Relaxed structures from a DFT study of the reaction O-H* + AlBr3 → O-AlBr2* + HBr (first ligand exchange) on α-cristobalite SiO2(101) with 4.9 single silanols per nm²

They can include metastable forms, forms that only their symmetry keeps from distorting, and reference structures, such as a clean host or a free molecule. Many lattices were held, and may come from another functional. Learned potentials proposed many of the starting structures, and made any amorphous part.

A slab (1 Al, 3 Br, 16 H, 64 O and 32 Si atoms), relaxed in r2SCAN+rVV10 with the first 40 atoms held:
116
Lattice="12.8567 0 0 -2.0524 12.6918 0 0 0 25" pbc="T T F"
H 7.08 2.814 6
H 3.353 5.987 6
H -0.375 9.16 6
H 8.755 12.333 6
H 1.73 0.184 6.474
H 10.859 3.357 6.474
H 7.132 6.53 6.474
H 3.405 9.703 6.474
O 5.86 1.102 7.332
O 2.133 4.275 7.332
O 11.262 7.448 7.332
O 7.535 10.621 7.332
Si 6.589 2.542 7.355
Si 2.862 5.715 7.355
Si -0.866 8.888 7.355
Si 8.264 12.061 7.355
Si 2.254 0.295 7.843
O 9.267 0.518 7.774
Si 11.383 3.467 7.843
O 5.539 3.691 7.774
Si 7.656 6.64 7.843
O 1.812 6.864 7.774
Si 3.929 9.813 7.843
O 10.941 10.037 7.774
O 0 2.816 7.898
O 9.129 5.989 7.898
O 5.402 9.162 7.898
O 1.675 12.335 7.898
Si 5.232 0.017 8.345
O 2.383 1.84 8.29
Si 1.505 3.19 8.345
O 11.512 5.013 8.29
Si 10.634 6.363 8.345
O 7.785 8.186 8.29
Si 6.907 9.536 8.345
O 4.058 11.358 8.29
O 7.806 2.577 8.414
O 4.078 5.75 8.414
O 0.351 8.923 8.414
O 9.481 12.096 8.414
Si 10.774 11.236 8.848
Si 9.109 1.721 8.851
O 10.41 2.676 8.867
Si 5.379 4.897 8.861
O 6.685 5.846 8.864
Si 1.645 8.065 8.852
O 2.955 9.015 8.868
O -0.772 12.185 8.867
O 1.543 3.828 9.823
O 10.661 7.005 9.822
O 6.989 10.161 9.825
O 5.245 0.593 9.864
O 1.404 7.494 10.343
O 10.507 10.655 10.324
O 8.925 1.149 10.354
O 5.193 4.388 10.387
O 0.152 2.086 11.206
O 9.27 5.277 11.223
O 5.526 8.436 11.169
Si 4.611 0.331 11.329
Si 0.892 3.526 11.265
Si 10.019 6.716 11.269
Si 6.336 9.837 11.252
O 1.775 11.613 11.339
O -0.159 4.698 11.622
O 8.971 7.886 11.634
O 5.275 11.026 11.568
O 3.646 1.559 11.717
Si 11.055 10.803 11.838
Si 9.446 1.333 11.879
Si 5.676 4.559 11.928
Si 1.91 7.646 11.872
O -0.345 10.119 11.915
O 3.398 7.025 11.992
O 10.919 0.729 12.091
O 7.156 3.958 12.126
O -1.627 12.358 12.248
O 9.504 2.882 12.315
Si 4.905 7.479 12.32
O 2.034 9.192 12.328
O 5.804 0.285 12.449
Si 12.478 1.06 12.354
O 2.06 3.554 12.38
Si 8.711 4.287 12.386
O 5.751 6.109 12.419
O 11.194 6.734 12.378
O 7.445 9.85 12.418
Si 1.136 10.542 12.39
Si 5.121 12.175 12.672
O 8.411 0.483 12.804
Si 3.382 2.732 12.81
Si -0.374 5.837 12.757
O 0.92 6.806 12.834
Si 8.789 9.008 12.799
O 10.025 10.048 12.819
O 4.653 3.729 12.86
O 5.007 8.43 13.656
O -0.162 1.761 13.806
O 8.915 5.005 13.833
H 5.018 10.294 13.947
O 1.01 11.157 13.869
O 5.003 11.276 14.108
H 0.707 1.642 14.215
H 9.811 4.978 14.201
O -0.748 5.135 14.176
O 8.62 8.321 14.247
O 3.015 2.127 14.266
H 8.593 7.359 14.291
H -0.375 4.264 14.356
H 1.734 11.401 14.46
H 4.945 8.088 14.557
H 3.672 1.608 14.752
Al 4.943 11.684 15.935
Br 2.871 12.668 16.191
Br 8.697 0.393 16.359
Br 4.997 9.596 16.838

A slab (1 Al, 3 Br, 16 H, 64 O and 32 Si atoms), relaxed in r2SCAN+rVV10 with the first 40 atoms held:
116
Lattice="12.8567 0 0 -2.0524 12.6918 0 0 0 25" pbc="T T F"
H 7.08 2.814 6
H 3.353 5.987 6
H -0.375 9.16 6
H 8.755 12.333 6
H 1.73 0.184 6.474
H 10.859 3.357 6.474
H 7.132 6.53 6.474
H 3.405 9.703 6.474
O 5.86 1.102 7.332
O 2.133 4.275 7.332
O 11.262 7.448 7.332
O 7.535 10.621 7.332
Si 6.589 2.542 7.355
Si 2.862 5.715 7.355
Si -0.866 8.888 7.355
Si 8.264 12.061 7.355
Si 2.254 0.295 7.843
O 9.267 0.518 7.774
Si 11.383 3.467 7.843
O 5.539 3.691 7.774
Si 7.656 6.64 7.843
O 1.812 6.864 7.774
Si 3.929 9.813 7.843
O 10.941 10.037 7.774
O 0 2.816 7.898
O 9.129 5.989 7.898
O 5.402 9.162 7.898
O 1.675 12.335 7.898
Si 5.232 0.017 8.345
O 2.383 1.84 8.29
Si 1.505 3.19 8.345
O 11.512 5.013 8.29
Si 10.634 6.363 8.345
O 7.785 8.186 8.29
Si 6.907 9.536 8.345
O 4.058 11.358 8.29
O 7.806 2.577 8.414
O 4.078 5.75 8.414
O 0.351 8.923 8.414
O 9.481 12.096 8.414
Si 1.646 8.064 8.844
Si 9.104 1.716 8.863
O 10.408 2.671 8.867
Si 5.378 4.895 8.858
O 6.683 5.847 8.865
O 2.952 9.019 8.87
Si 10.785 11.24 8.852
O -0.771 12.197 8.865
O 5.216 0.687 9.812
O 1.529 3.83 9.821
O 10.638 6.993 9.83
O 6.973 10.168 9.825
O 1.401 7.477 10.327
O 8.906 1.142 10.368
O 5.176 4.364 10.371
O 10.642 10.664 10.355
O 0.064 2.162 11.23
O 5.526 8.461 11.193
Si 4.582 0.446 11.268
Si 0.852 3.579 11.259
O 9.258 5.293 11.286
Si 10.001 6.736 11.291
Si 6.316 9.876 11.263
O 1.791 11.686 11.263
O -0.165 4.788 11.586
O 8.968 7.928 11.643
O 5.262 11.069 11.569
O 3.561 1.616 11.674
Si 1.928 7.641 11.844
Si 9.388 1.311 11.913
Si 5.659 4.549 11.911
Si 11.092 10.886 11.896
O 3.402 7.01 11.987
O 10.875 0.726 12.126
O 7.129 3.929 12.108
O 2.091 9.215 12.22
O -0.28 10.285 12.19
O 5.797 0.439 12.33
O 9.461 2.865 12.334
Si 4.913 7.472 12.322
Si 1.285 10.593 12.33
O -1.639 12.45 12.273
Si 12.417 1.128 12.382
O 2.009 3.605 12.383
Si 8.672 4.274 12.414
O 5.766 6.103 12.362
O 11.185 6.789 12.389
O 7.445 9.891 12.412
Si 5.011 12.21 12.679
O 8.368 0.445 12.85
Si 3.33 2.774 12.805
O 4.614 3.753 12.85
Si -0.379 5.894 12.755
O 0.911 6.879 12.835
Si 8.797 9.066 12.797
O 10.038 10.103 12.819
O 5.029 8.36 13.684
O -0.228 1.826 13.835
O 1.646 11.234 13.841
O 8.818 4.963 13.876
H 4.801 10.399 14.039
O 4.484 11.328 14.009
O 2.952 2.14 14.24
H 9.708 5.029 14.249
O -0.721 5.171 14.165
H 0.63 1.698 14.265
H -0.36 4.292 14.331
O 8.706 8.422 14.269
H 8.271 7.57 14.375
H 4.565 8.146 14.506
H 0.86 11.402 14.452
H 3.65 1.815 14.835
Al 2.915 11.581 15.294
Br 5.787 1.035 15.655
Br 3.563 9.624 16.347
Br 0.795 11.935 16.473

A slab (1 Al, 3 Br, 16 H, 64 O and 32 Si atoms), relaxed in r2SCAN+rVV10 with the first 40 atoms held:
116
Lattice="12.8567 0 0 -2.0524 12.6918 0 0 0 25" pbc="T T F"
H 7.08 2.814 6
H 3.353 5.987 6
H -0.375 9.16 6
H 8.755 12.333 6
H 1.73 0.184 6.474
H 10.859 3.357 6.474
H 7.132 6.53 6.474
H 3.405 9.703 6.474
O 5.86 1.102 7.332
O 2.133 4.275 7.332
O 11.262 7.448 7.332
O 7.535 10.621 7.332
Si 6.589 2.542 7.355
Si 2.862 5.715 7.355
Si -0.866 8.888 7.355
Si 8.264 12.061 7.355
Si 2.254 0.295 7.843
O 9.267 0.518 7.774
Si 11.383 3.467 7.843
O 5.539 3.691 7.774
Si 7.656 6.64 7.843
O 1.812 6.864 7.774
Si 3.929 9.813 7.843
O 10.941 10.037 7.774
O 0 2.816 7.898
O 9.129 5.989 7.898
O 5.402 9.162 7.898
O 1.675 12.335 7.898
Si 5.232 0.017 8.345
O 2.383 1.84 8.29
Si 1.505 3.19 8.345
O 11.512 5.013 8.29
Si 10.634 6.363 8.345
O 7.785 8.186 8.29
Si 6.907 9.536 8.345
O 4.058 11.358 8.29
O 7.806 2.577 8.414
O 4.078 5.75 8.414
O 0.351 8.923 8.414
O 9.481 12.096 8.414
Si 1.646 8.064 8.844
Si 9.104 1.716 8.864
O 10.409 2.67 8.867
Si 5.379 4.895 8.859
O 6.684 5.847 8.865
O 2.951 9.019 8.87
Si 10.785 11.239 8.852
O -0.771 12.197 8.865
O 5.213 0.686 9.812
O 1.526 3.828 9.822
O 10.646 6.996 9.827
O 6.973 10.169 9.824
O 1.396 7.476 10.326
O 8.903 1.147 10.37
O 5.18 4.369 10.375
O 10.64 10.663 10.355
O 0.063 2.159 11.235
O 5.524 8.464 11.19
Si 4.578 0.444 11.268
Si 0.85 3.576 11.261
O 9.261 5.288 11.265
Si 10.001 6.732 11.281
Si 6.318 9.876 11.263
O 1.784 11.687 11.26
O -0.169 4.784 11.588
O 8.965 7.922 11.629
O 5.265 11.071 11.57
O 3.559 1.615 11.678
Si 1.924 7.64 11.841
Si 9.382 1.313 11.916
Si 5.657 4.556 11.916
Si 11.084 10.88 11.898
O 3.399 7.011 11.98
O 10.868 0.729 12.131
O 7.13 3.945 12.12
O 2.085 9.214 12.216
O -0.286 10.284 12.19
O 5.793 0.436 12.33
O 9.455 2.867 12.342
Si 4.907 7.48 12.321
Si 1.279 10.593 12.328
O -1.651 12.444 12.279
Si 12.411 1.126 12.387
O 2.008 3.606 12.383
Si 8.677 4.283 12.408
O 5.758 6.111 12.371
O 11.179 6.786 12.387
O 7.448 9.888 12.412
Si 5.007 12.209 12.681
Si 3.329 2.775 12.807
Si -0.383 5.893 12.754
O 0.907 6.878 12.833
Si 8.792 9.049 12.792
O 10.032 10.091 12.819
O 8.361 0.448 12.853
O 4.614 3.754 12.851
O 5.01 8.381 13.675
O -0.232 1.824 13.839
O 1.644 11.233 13.838
O 8.853 4.995 13.858
H 4.788 10.39 14.028
O 4.48 11.323 14.009
O 2.949 2.147 14.243
H 9.744 5.004 14.236
O -0.732 5.173 14.165
H 0.628 1.698 14.267
H -0.348 4.307 14.347
H 8.451 7.444 14.313
O 8.677 8.378 14.25
H 0.858 11.406 14.449
H 4.586 8.147 14.513
H 3.646 1.815 14.837
Al 2.91 11.576 15.291
Br 5.78 1.03 15.657
Br 3.551 9.625 16.353
Br 0.779 11.936 16.462

A slab (1 Al, 3 Br, 16 H, 64 O and 32 Si atoms), relaxed in r2SCAN+rVV10 with the first 40 atoms held:
116
Lattice="12.8567 0 0 -2.0524 12.6918 0 0 0 25" pbc="T T F"
H 7.08 2.814 6
H 3.353 5.987 6
H -0.375 9.16 6
H 8.755 12.333 6
H 1.73 0.184 6.474
H 10.859 3.357 6.474
H 7.132 6.53 6.474
H 3.405 9.703 6.474
O 5.86 1.102 7.332
O 2.133 4.275 7.332
O 11.262 7.448 7.332
O 7.535 10.621 7.332
Si 6.589 2.542 7.355
Si 2.862 5.715 7.355
Si -0.866 8.888 7.355
Si 8.264 12.061 7.355
Si 2.254 0.295 7.843
O 9.267 0.518 7.774
Si 11.383 3.467 7.843
O 5.539 3.691 7.774
Si 7.656 6.64 7.843
O 1.812 6.864 7.774
Si 3.929 9.813 7.843
O 10.941 10.037 7.774
O 0 2.816 7.898
O 9.129 5.989 7.898
O 5.402 9.162 7.898
O 1.675 12.335 7.898
Si 5.232 0.017 8.345
O 2.383 1.84 8.29
Si 1.505 3.19 8.345
O 11.512 5.013 8.29
Si 10.634 6.363 8.345
O 7.785 8.186 8.29
Si 6.907 9.536 8.345
O 4.058 11.358 8.29
O 7.806 2.577 8.414
O 4.078 5.75 8.414
O 0.351 8.923 8.414
O 9.481 12.096 8.414
Si 1.645 8.064 8.847
Si 9.101 1.718 8.854
O 10.408 2.668 8.868
Si 5.379 4.897 8.857
O 6.684 5.848 8.863
O 2.954 9.016 8.868
Si 10.785 11.238 8.857
O -0.774 12.199 8.863
O 5.229 0.648 9.836
O 1.531 3.821 9.825
O 10.646 7.004 9.824
O 6.999 10.171 9.82
O 1.396 7.477 10.328
O 8.86 1.145 10.351
O 5.191 4.376 10.376
O 10.638 10.664 10.359
O 0.034 2.191 11.246
O 5.511 8.475 11.167
Si 6.321 9.874 11.241
Si 4.551 0.419 11.281
Si 0.855 3.588 11.268
O 9.257 5.301 11.254
Si 9.999 6.745 11.277
O 1.706 11.701 11.271
O 5.265 11.079 11.515
O -0.152 4.812 11.576
O 8.96 7.934 11.624
O 3.592 1.646 11.668
Si 1.905 7.677 11.848
Si 9.374 1.317 11.879
Si 5.661 4.579 11.916
Si 11.078 10.888 11.907
O 10.847 0.698 12.041
O 3.384 7.041 11.995
O 7.135 3.971 12.137
O 2.058 9.242 12.214
O -0.314 10.282 12.224
O 9.456 2.867 12.311
Si 4.895 7.501 12.306
O -1.672 12.46 12.267
O 5.754 0.371 12.387
Si 12.376 1.129 12.361
O 2.012 3.608 12.39
Si 8.691 4.29 12.398
O 5.756 6.139 12.361
O 11.17 6.791 12.39
O 7.417 9.887 12.42
Si 1.25 10.631 12.414
Si 5.026 12.2 12.632
Si -0.382 5.907 12.749
O 8.348 0.465 12.834
Si 3.341 2.788 12.808
O 0.897 6.901 12.842
Si 8.776 9.058 12.789
O 9.994 10.118 12.816
O 4.616 3.786 12.852
O 5.007 8.415 13.664
O 12.53 1.849 13.807
O 8.904 4.984 13.854
O 1.645 11.249 13.852
H 4.968 10.333 13.95
O 4.619 11.26 13.998
O -0.733 5.163 14.15
H 9.807 4.987 14.204
O 8.638 8.38 14.243
O 3.017 2.16 14.251
H -0.33 4.302 14.319
H 8.504 7.427 14.298
H 0.14 1.347 14.494
H 4.515 8.171 14.463
H 3.707 1.742 14.788
H 0.073 11.889 14.861
Al 2.981 11.283 14.952
Br -0.994 12.119 15.802
Br 5.182 0.526 16.136
Br 3.129 9.374 16.191

A slab (1 Al, 3 Br, 16 H, 64 O and 32 Si atoms), relaxed in r2SCAN+rVV10 with the first 40 atoms held:
116
Lattice="12.8567 0 0 -2.0524 12.6918 0 0 0 25" pbc="T T F"
H 7.08 2.814 6
H 3.353 5.987 6
H -0.375 9.16 6
H 8.755 12.333 6
H 1.73 0.184 6.474
H 10.859 3.357 6.474
H 7.132 6.53 6.474
H 3.405 9.703 6.474
O 5.86 1.102 7.332
O 2.133 4.275 7.332
O 11.262 7.448 7.332
O 7.535 10.621 7.332
Si 6.589 2.542 7.355
Si 2.862 5.715 7.355
Si -0.866 8.888 7.355
Si 8.264 12.061 7.355
Si 2.254 0.295 7.843
O 9.267 0.518 7.774
Si 11.383 3.467 7.843
O 5.539 3.691 7.774
Si 7.656 6.64 7.843
O 1.812 6.864 7.774
Si 3.929 9.813 7.843
O 10.941 10.037 7.774
O 0 2.816 7.898
O 9.129 5.989 7.898
O 5.402 9.162 7.898
O 1.675 12.335 7.898
Si 5.232 0.017 8.345
O 2.383 1.84 8.29
Si 1.505 3.19 8.345
O 11.512 5.013 8.29
Si 10.634 6.363 8.345
O 7.785 8.186 8.29
Si 6.907 9.536 8.345
O 4.058 11.358 8.29
O 7.806 2.577 8.414
O 4.078 5.75 8.414
O 0.351 8.923 8.414
O 9.481 12.096 8.414
Si 9.107 1.719 8.854
O 10.409 2.674 8.867
Si 5.38 4.896 8.858
O 6.684 5.848 8.864
Si 1.65 8.067 8.854
O 2.956 9.02 8.867
Si 10.775 11.236 8.851
O -0.774 12.188 8.867
O 5.232 0.628 9.844
O 1.53 3.821 9.828
O 10.659 7.002 9.824
O 6.973 10.189 9.812
O 10.526 10.648 10.333
O 8.918 1.144 10.356
O 5.193 4.37 10.377
O 1.449 7.505 10.356
O 5.514 8.456 11.144
O 0.111 2.12 11.242
O 9.253 5.287 11.231
Si 6.294 9.874 11.226
Si 4.565 0.377 11.294
Si 0.873 3.551 11.275
Si 10.003 6.725 11.267
O 1.687 11.678 11.261
O -0.159 4.748 11.614
O 8.957 7.906 11.615
O 5.228 11.05 11.55
O 3.614 1.618 11.676
Si 9.415 1.328 11.89
Si 5.673 4.561 11.916
Si 1.924 7.7 11.893
Si 11.04 10.812 11.859
O -0.354 10.152 12.005
O 10.888 0.728 12.121
O 7.147 3.952 12.137
O 3.414 7.113 12.097
O 9.487 2.879 12.317
Si 4.952 7.502 12.337
O 2.031 9.257 12.316
O -1.663 12.371 12.256
O 5.761 0.32 12.396
Si 12.445 1.075 12.378
O 2.032 3.585 12.399
Si 8.7 4.288 12.392
O 5.78 6.121 12.355
O 11.169 6.761 12.387
O 7.418 9.906 12.381
Si 1.15 10.616 12.372
Si 5.055 12.196 12.662
O 8.37 0.479 12.81
Si 3.364 2.761 12.806
Si -0.378 5.884 12.752
O 0.903 6.871 12.832
Si 8.734 9.035 12.76
O 10.003 10.032 12.829
O 4.631 3.766 12.856
O 5.148 8.365 13.727
O -0.185 1.75 13.839
O 8.931 5.005 13.835
O 1.277 11.367 13.793
H 4.917 10.307 13.934
O 4.874 11.285 14.08
H 0.7 1.658 14.221
H 9.826 4.939 14.201
O -0.743 5.183 14.174
H 5.994 8.238 14.186
O 8.362 8.326 14.173
O 3.01 2.124 14.251
H 8.715 7.445 14.345
H -0.314 4.348 14.393
H 1.572 10.907 14.595
H 3.692 1.62 14.718
Br 6.041 1.231 15.733
Al 4.592 11.727 15.881
Br 2.914 10.285 16.469
Br 6.562 11.296 16.881

A slab (1 Al, 3 Br, 16 H, 64 O and 32 Si atoms), relaxed in r2SCAN+rVV10 with the first 40 atoms held:
116
Lattice="12.8567 0 0 -2.0524 12.6918 0 0 0 25" pbc="T T F"
H 7.08 2.814 6
H 3.353 5.987 6
H -0.375 9.16 6
H 8.755 12.333 6
H 1.73 0.184 6.474
H 10.859 3.357 6.474
H 7.132 6.53 6.474
H 3.405 9.703 6.474
O 5.86 1.102 7.332
O 2.133 4.275 7.332
O 11.262 7.448 7.332
O 7.535 10.621 7.332
Si 6.589 2.542 7.355
Si 2.862 5.715 7.355
Si -0.866 8.888 7.355
Si 8.264 12.061 7.355
Si 2.254 0.295 7.843
O 9.267 0.518 7.774
Si 11.383 3.467 7.843
O 5.539 3.691 7.774
Si 7.656 6.64 7.843
O 1.812 6.864 7.774
Si 3.929 9.813 7.843
O 10.941 10.037 7.774
O 0 2.816 7.898
O 9.129 5.989 7.898
O 5.402 9.162 7.898
O 1.675 12.335 7.898
Si 5.232 0.017 8.345
O 2.383 1.84 8.29
Si 1.505 3.19 8.345
O 11.512 5.013 8.29
Si 10.634 6.363 8.345
O 7.785 8.186 8.29
Si 6.907 9.536 8.345
O 4.058 11.358 8.29
O 7.806 2.577 8.414
O 4.078 5.75 8.414
O 0.351 8.923 8.414
O 9.481 12.096 8.414
Si 1.652 8.064 8.848
Si 9.101 1.717 8.856
O 10.408 2.669 8.866
Si 5.381 4.894 8.853
O 6.681 5.852 8.863
O 2.95 9.026 8.867
Si 10.784 11.237 8.856
O -0.773 12.196 8.865
O 5.214 0.675 9.818
O 1.52 3.825 9.827
O 10.645 7.009 9.824
O 6.944 10.193 9.813
O 8.863 1.144 10.349
O 1.464 7.469 10.338
O 5.203 4.333 10.356
O 10.648 10.644 10.357
O 5.422 8.565 11.201
Si 6.235 9.965 11.236
Si 4.55 0.519 11.272
O -0.009 2.252 11.275
Si 0.836 3.635 11.275
O 9.21 5.352 11.264
Si 9.974 6.782 11.271
O 1.688 11.797 11.317
O 5.221 11.193 11.518
O 3.565 1.739 11.613
O -0.15 4.883 11.567
O 8.95 7.993 11.591
Si 9.359 1.343 11.881
Si 5.673 4.587 11.889
Si 1.932 7.71 11.869
Si 11.043 10.912 11.909
O 10.828 0.715 12.064
O 3.404 7.123 12.146
O 7.133 3.963 12.162
O 5.803 6.162 12.228
O 2.049 9.305 12.152
O -1.695 12.49 12.202
O 9.482 2.905 12.263
O -0.337 10.328 12.274
Si 1.222 10.658 12.349
O 5.739 0.51 12.366
Si 12.355 1.157 12.366
O 1.988 3.66 12.407
Si 8.689 4.307 12.4
O 11.134 6.833 12.399
Si 4.95 7.523 12.36
O 7.375 9.976 12.382
Si -0.396 5.972 12.744
Si 8.704 9.118 12.736
Si 4.976 12.283 12.688
O 8.322 0.543 12.849
Si 3.332 2.846 12.793
O 4.599 3.853 12.844
O 0.868 6.982 12.836
O 9.966 10.128 12.818
O 12.547 1.823 13.831
O 5.181 8.24 13.805
O 8.938 4.97 13.863
O 1.681 11.242 13.874
H 2.676 11.359 13.95
O 4.473 11.478 14.029
O -0.745 5.231 14.148
O 3.029 2.165 14.217
H 9.844 4.924 14.202
H 6.075 8.174 14.173
O 8.337 8.414 14.155
H 4.87 10.62 14.239
H -0.256 4.434 14.382
H 8.809 7.614 14.41
H 0.188 1.309 14.484
H 3.695 1.77 14.795
Br -1.202 11.759 15.541
Al 1.004 11.205 15.632
Br 1.393 9.073 16.271
Br 4.368 0.121 16.586

A slab (1 Al, 3 Br, 16 H, 64 O and 32 Si atoms), relaxed in r2SCAN+rVV10 with the first 40 atoms held:
116
Lattice="12.8567 0 0 -2.0524 12.6918 0 0 0 25" pbc="T T F"
H 7.08 2.814 6
H 3.353 5.987 6
H -0.375 9.16 6
H 8.755 12.333 6
H 1.73 0.184 6.474
H 10.859 3.357 6.474
H 7.132 6.53 6.474
H 3.405 9.703 6.474
O 5.86 1.102 7.332
O 2.133 4.275 7.332
O 11.262 7.448 7.332
O 7.535 10.621 7.332
Si 6.589 2.542 7.355
Si 2.862 5.715 7.355
Si -0.866 8.888 7.355
Si 8.264 12.061 7.355
Si 2.254 0.295 7.843
O 9.267 0.518 7.774
Si 11.383 3.467 7.843
O 5.539 3.691 7.774
Si 7.656 6.64 7.843
O 1.812 6.864 7.774
Si 3.929 9.813 7.843
O 10.941 10.037 7.774
O 0 2.816 7.898
O 9.129 5.989 7.898
O 5.402 9.162 7.898
O 1.675 12.335 7.898
Si 5.232 0.017 8.345
O 2.383 1.84 8.29
Si 1.505 3.19 8.345
O 11.512 5.013 8.29
Si 10.634 6.363 8.345
O 7.785 8.186 8.29
Si 6.907 9.536 8.345
O 4.058 11.358 8.29
O 7.806 2.577 8.414
O 4.078 5.75 8.414
O 0.351 8.923 8.414
O 9.481 12.096 8.414
Si 10.774 11.236 8.849
Si 9.109 1.721 8.852
O 10.41 2.675 8.866
Si 5.379 4.898 8.861
O 6.685 5.847 8.864
Si 1.645 8.065 8.852
O 2.955 9.015 8.868
O -0.772 12.185 8.867
O 1.543 3.825 9.824
O 10.664 7.007 9.821
O 6.988 10.163 9.824
O 5.245 0.594 9.864
O 1.403 7.492 10.341
O 10.507 10.655 10.326
O 8.925 1.152 10.356
O 5.194 4.39 10.388
O 0.148 2.087 11.212
O 9.267 5.278 11.213
O 5.518 8.441 11.164
Si 6.331 9.84 11.248
Si 4.606 0.333 11.327
Si 0.89 3.527 11.265
Si 10.016 6.717 11.265
O 1.762 11.62 11.332
O -0.161 4.701 11.616
O 8.967 7.887 11.629
O 5.271 11.031 11.561
O 3.647 1.567 11.713
Si 11.047 10.804 11.843
Si 9.439 1.339 11.883
Si 5.673 4.567 11.93
Si 1.906 7.65 11.869
O -0.352 10.123 11.926
O 3.394 7.03 11.992
O 10.911 0.734 12.103
O 7.154 3.97 12.134
O 9.497 2.887 12.321
Si 4.901 7.486 12.319
O 2.03 9.198 12.317
O -1.638 12.359 12.253
Si 12.471 1.062 12.361
O 2.056 3.557 12.382
Si 8.71 4.296 12.384
O 5.748 6.117 12.419
O 11.188 6.734 12.376
O 7.44 9.853 12.413
Si 1.133 10.548 12.388
O 5.794 0.278 12.451
Si 5.116 12.174 12.671
O 8.398 0.49 12.804
Si 3.38 2.737 12.809
Si -0.378 5.839 12.753
O 0.914 6.811 12.831
Si 8.779 9.005 12.796
O 10.018 10.042 12.821
O 4.649 3.737 12.862
O 5.002 8.443 13.651
O -0.165 1.764 13.813
O 8.929 5.029 13.822
H 5.016 10.287 13.94
O 1.026 11.162 13.869
O 5.006 11.27 14.104
H 0.709 1.656 14.214
H 9.826 4.995 14.187
O -0.752 5.13 14.169
O 8.589 8.311 14.238
O 3.013 2.127 14.264
H -0.392 4.25 14.338
H 8.613 7.347 14.282
H 1.761 11.416 14.442
H 4.978 8.103 14.555
H 3.67 1.61 14.75
Al 4.964 11.67 15.933
Br 2.904 12.68 16.188
Br 8.738 0.354 16.357
Br 5.008 9.579 16.829

A slab (1 Al, 3 Br, 16 H, 64 O and 32 Si atoms), relaxed in r2SCAN+rVV10 with the first 40 atoms held:
116
Lattice="12.8567 0 0 -2.0524 12.6918 0 0 0 25" pbc="T T F"
H 7.08 2.814 6
H 3.353 5.987 6
H -0.375 9.16 6
H 8.755 12.333 6
H 1.73 0.184 6.474
H 10.859 3.357 6.474
H 7.132 6.53 6.474
H 3.405 9.703 6.474
O 5.86 1.102 7.332
O 2.133 4.275 7.332
O 11.262 7.448 7.332
O 7.535 10.621 7.332
Si 6.589 2.542 7.355
Si 2.862 5.715 7.355
Si -0.866 8.888 7.355
Si 8.264 12.061 7.355
Si 2.254 0.294 7.843
O 9.266 0.518 7.774
Si 11.383 3.467 7.843
O 5.539 3.691 7.774
Si 7.656 6.64 7.843
O 1.812 6.864 7.774
Si 3.929 9.813 7.843
O 10.942 10.037 7.774
O 0 2.816 7.898
O 9.129 5.989 7.898
O 5.402 9.162 7.898
O 1.675 12.335 7.898
Si 5.232 0.017 8.345
O 2.383 1.84 8.29
Si 1.505 3.19 8.345
O 11.512 5.013 8.29
Si 10.634 6.363 8.345
O 7.785 8.186 8.29
Si 6.907 9.536 8.345
O 4.058 11.358 8.29
O 7.806 2.577 8.414
O 4.078 5.75 8.414
O 0.351 8.923 8.414
O 9.48 12.096 8.414
Si 1.645 8.066 8.85
Si 10.777 11.237 8.85
Si 9.108 1.72 8.856
O 10.41 2.674 8.867
Si 5.378 4.897 8.862
O 6.684 5.847 8.866
O 2.957 9.014 8.87
O -0.773 12.19 8.866
O 5.245 0.62 9.848
O 1.539 3.833 9.821
O 10.661 7.006 9.821
O 6.987 10.156 9.829
O 1.395 7.495 10.339
O 10.54 10.658 10.334
O 8.924 1.154 10.363
O 5.185 4.388 10.388
O 0.129 2.111 11.211
O 9.249 5.293 11.221
O 5.52 8.453 11.201
Si 4.596 0.354 11.303
Si 0.881 3.545 11.261
Si 10.006 6.728 11.264
Si 6.336 9.853 11.261
O 1.738 11.645 11.273
O -0.163 4.726 11.608
O 8.967 7.91 11.618
O 5.287 11.052 11.569
O 3.628 1.582 11.688
Si 9.43 1.35 11.893
Si 5.657 4.563 11.933
Si 1.895 7.656 11.867
Si 11.06 10.827 11.857
O 3.379 7.027 11.998
O -0.335 10.162 12
O 10.903 0.75 12.122
O 7.139 3.969 12.136
O 9.487 2.901 12.32
Si 4.884 7.485 12.332
O 2.033 9.205 12.311
O -1.639 12.386 12.255
O 5.794 0.307 12.405
Si 12.463 1.087 12.366
O 2.045 3.574 12.379
Si 8.692 4.305 12.388
O 5.731 6.115 12.417
O 11.176 6.746 12.378
O 7.442 9.857 12.43
Si 1.179 10.582 12.372
Si 5.1 12.201 12.672
O 8.393 0.506 12.827
Si 3.361 2.735 12.801
Si -0.388 5.853 12.753
O 0.899 6.835 12.837
Si 8.791 9.018 12.798
O 10.021 10.066 12.824
O 4.632 3.735 12.865
O 4.968 8.414 13.69
O -0.161 1.788 13.816
O 8.899 5.034 13.829
O 1.329 11.31 13.806
H 4.999 10.314 13.927
O 4.952 11.291 14.096
H 0.728 1.705 14.194
O 2.97 2.1 14.239
H 9.795 5.018 14.196
O -0.756 5.143 14.168
O 8.653 8.314 14.239
H -0.394 4.265 14.34
H 8.547 7.356 14.269
H 4.576 8.098 14.513
H 1.607 10.81 14.589
H 3.615 1.536 14.691
Br 5.798 1.083 15.828
Al 4.599 11.664 15.893
Br 3.09 9.976 16.34
Br 6.536 11.458 17.009
